At the HSE06 on r2SCAN geometries level, a Ga atom (neighbours O at 1.81, 1.84, 1.85 and 1.88 Å; nearest metal Ga at 2.99 Å; 2.52 Å from the defect) at interstitial H (charge +1; as a hydroxyl; nearest metals Ga at 2.3 Å, Ga at 2.5 Å, Ga at 2.7 Å, In at 2.9 Å and In at 3.1 Å) in amorphous In-Ga mixed oxide with a molar In-to-Ga ratio of 1:5 (remark: such values missed their lab check; a learned potential made the glass) shows a NQCC C_Q for Ga-71 of 20.4 MHz and an asymmetry ηQ of the quadrupole coupling tensor of 0.47.
According to HSE06 on r2SCAN geometries, a Ga atom (bonded to 4 O; 2.57 Å from the defect) at interstitial H (charge +1; as a hydroxyl; nearest metals Ga at 2.4 Å, Ga at 2.4 Å, Ga at 2.5 Å, Ga at 2.5 Å and Ga at 2.6 Å) in amorphous Ga2O3 (remark: such values missed their lab check; a learned potential made the glass) has a NQCC C_Q for Ga-71 of 13.7 MHz.
At the HSE06 on r2SCAN geometries level, a Ga atom (bonded to 4 O; 2.92 Å from the defect) at an O vacancy with one H 2.4 Å away (charge -1; as H on metal; the missing O was bonded to 1 Ga and 2 Zn; the metals nearest to the vacant site are Ga at 1.4 Å, Zn at 1.6 Å, Zn at 1.7 Å, Ga at 3.3 Å and Ga at 3.4 Å) in amorphous Ga-Zn mixed oxide with a molar Ga-to-Zn ratio of 1:1 (remark: such values missed their lab check; a learned potential made the glass; metals trap two of the electrons) shows a NQCC C_Q for Ga-71 of -15.8 MHz.
At the r2SCAN with semicore states level, a Ga atom (bonded to 4 O at 1.84 to 1.90 Å) (the higher in coupling of 2 such) in amorphous In-Ga-Zn oxide (In:Ga:Zn = 2:3:1) (defect-free, quenched sample 6) (remark: such values missed their lab check; a learned potential made the glass) shows a NQCC C_Q for Ga-71 of 15.6 MHz.
At the r2SCAN meta-GGA level, a Ga atom (neighbours O at 1.79, 1.81 and 1.86 Å; H at 1.71 Å; nearest metal Zn at 3.05 Å; 1.71 Å from the defect) at an O vacancy holding one H (charge +1; as H on metal; the missing O was bonded to 1 In, 1 Ga and 1 Zn; nearest metals Ga at 1.9 Å, In at 2.1 Å, Zn at 2.2 Å, Ga at 3.5 Å and Zn at 3.6 Å) in amorphous phase of In-Ga-Zn-O with 1:4:1 cation stoichiometry (remark: such values missed their lab check; a learned potential made the glass; the sign means little, as η is near 1) shows a NQCC C_Q for Ga-71 of 27.2 MHz and an asymmetry ηQ of the quadrupole coupling tensor of 0.93.
At the LAK on r2SCAN geometries level, a Ga atom (bonded to 5 O at 1.86 to 2.06 Å) in amorphous Ga-Zn mixed oxide with a molar Ga-to-Zn ratio of 5:1 (defect-free, quenched sample 7) (remark: such values missed their lab check; a learned potential made the glass) shows a NQCC C_Q for Ga-71 of -10.1 MHz.
According to r2SCAN meta-GGA, a Ga atom (bonded to 5 O; to 4 O without the defect; 3.58 Å from the defect) at an O vacancy (charge 0; the missing O was bonded to 3 Ga; nearest metals Ga at 1.6 Å, Ga at 2.0 Å, Ga at 2.1 Å, In at 3.3 Å and Ga at 3.4 Å) in amorphous In-Ga mixed oxide with a molar In-to-Ga ratio of 1:2 (remark: such values missed their lab check; a learned potential made the glass; includes a lasting rearrangement of the glass) has a NQCC C_Q for Ga-71 of -15.4 MHz and an asymmetry ηQ of the quadrupole coupling tensor of 0.78.
At the HSE06 on r2SCAN geometries level, a Ga atom (bonded to 4 O; 3.67 Å from the defect) at an O vacancy with one H 2.2 Å away (charge -1; as H on metal; the missing O was bonded to 2 Ga and 1 Zn; the metals nearest to the vacant site are Ga at 1.2 Å, Zn at 1.9 Å, Ga at 2.4 Å, Ga at 2.7 Å and Zn at 3.1 Å) in amorphous Ga-Zn mixed oxide with a molar Ga-to-Zn ratio of 2:1 (remark: such values missed their lab check; a learned potential made the glass; metals trap two of the electrons) shows a NQCC C_Q for Ga-71 of 19.9 MHz.
According to LAK on r2SCAN geometries, a Ga atom (bonded to 4 O; 3.45 Å from the defect) at interstitial H (charge -1; as a hydroxyl; nearest metals Ga at 2.6 Å, In at 2.6 Å, In at 2.6 Å, Ga at 3.1 Å and In at 3.2 Å) in amorphous In-Ga oxide (In:Ga = 1:1) (remark: such values missed their lab check; a learned potential made the glass; it may ionize in a larger cell; metals trap two of the electrons, and in HSE06 such forms are almost never as stable as charge +1; includes a lasting rearrangement of the glass) has a NQCC C_Q for Ga-71 of -11.8 MHz.
At the r2SCAN meta-GGA level, a Ga atom (bonded to 4 O; 3.40 Å from the defect) at interstitial H (charge +1; as a hydroxyl; nearest metals Ga at 2.5 Å, Zn at 2.5 Å, Zn at 2.6 Å, In at 2.8 Å and Ga at 3.0 Å) in amorphous phase of In-Ga-Zn-O with 1:2:1 cation stoichiometry (remark: such values missed their lab check; a learned potential made the glass) shows a NQCC C_Q for Ga-71 of 14.8 MHz and an asymmetry ηQ of the quadrupole coupling tensor of 0.58.